Pd6Si2Ge [P3], neutral silicon vacancy defect (site 1 of 2), 27-atom host supercell by DFT (PBEsol) → D(E) averaged from about 0.4 eV below to about 0.4 eV above EF 0.345 states/eV per atom
AgO [P42/mmc], neutral interstitial carbon atom, 32-atom host supercell by DFT (PBE) → D(E) averaged from about 0.4 eV below to about 0.4 eV above EF 0.432 states/eV per atom
NbMoS4 [P-3m1] by r2SCAN meta-GGA (remark: doubtful) → D(E) averaged from about 0.4 eV below to about 0.4 eV above EF 0.342 states/eV per atom
MoSeTe [Pm], substitutional antimony on the tellurium site (site 3 of 4), 12.5% Sb-doped by r²SCAN+D3(BJ) → D(E) averaged from about 0.4 eV below to about 0.4 eV above EF 0.356 states/eV per atom
LiTi3S6 [P-3m1], neutral S vacancy (site 3 of 3), 40-atom cell by GFN1-xTB (tight binding) (remark: doubtful: it relaxed to a cell whose proportions differ from the given one's by over 8%) → D(E) averaged from about 0.4 eV below to about 0.4 eV above EF 0.961 states/eV per atom
NbSi2C3 [P3m1], substitutional yttrium on the niobium site, 25% Y-doped by DFT (PBE) → D(E) averaged from about 0.4 eV below to about 0.4 eV above EF 0.256 states/eV per atom
NbWS2Se2 [Pm] by SCAN → D(E) averaged from about 0.4 eV below to about 0.4 eV above EF 0.433 states/eV per atom
Co2NiSi6 [P-3m1], Al substituting for Co, 25% Al by DFT-LDA → D(E) averaged from about 0.4 eV below to about 0.4 eV above EF 0.250 states/eV per atom
ordered HfSe1.5Te0.5 [P3m1], substitutional arsenic on the selenium site (site 3 of 3), site fraction 1/12 by DFT-LDA → D(E) averaged from about 0.4 eV below to about 0.4 eV above EF 0.221 states/eV per atom
PtCuAl4 [R-3m], substitutional gallium on the aluminum site (10-fold site), site fraction 1/16 by DFT (PBEsol) → D(E) averaged from about 0.4 eV below to about 0.4 eV above EF 0.343 states/eV per atom
ordered CuGaSe1.5S0.5 [I4/mmm] by DFT (PBE) → D(E) averaged from about 0.4 eV below to about 0.4 eV above EF 0.386 states/eV per atom
CoCuSn2 [P-3m1], substitutional zinc on the cobalt site, 11.1% Zn-doped by r2SCAN meta-GGA → D(E) averaged from about 0.4 eV below to about 0.4 eV above EF 0.578 states/eV per atom